harmonic transition-state theory on rev-vdW-DF2 predicts that the reaction Hdmpd* → dmpd* + H* on Ru(10-15) (Hdmpd: 2,4-dimethyl-1,3-pentadiene, dmpd: 2,4-dimethylpentadienyl) (remark: this method missed its lab check on barriers) has a log10(k_1/s⁻¹), forward step, T = 200 °C of 11.8, a log10(k_1/s⁻¹), forward step, T = 300 °C of 11.9, a log10(k_1/s⁻¹), forward step, T = 400 °C of 12.0, a log10 of the backward rate constant in site⁻¹ s⁻¹ at 300 °C and unit coverages of 5.5 and a log10 of the probability of reaction per surface impingement from the gas at 300 °C of 0.0.
harmonic transition-state theory on RPBE//rev-vdW-DF2 gives the bond-breaking step HCOOH* → COOH* + hydrogen adatom on molybdenum (110) with a preadsorbed CH2CHCH2 density of 2.7 nm⁻² (1.12 nm² of surface per periodic cell) a log10(k_1/s⁻¹), forward step, T = 200 °C of 13.0, a log10(k_1/s⁻¹), forward step, T = 300 °C of 13.1, a log10(k_1/s⁻¹), forward step, T = 400 °C of 13.1 and a log10 of the backward rate constant in site⁻¹ s⁻¹ at 300 °C and unit coverages of 4.2.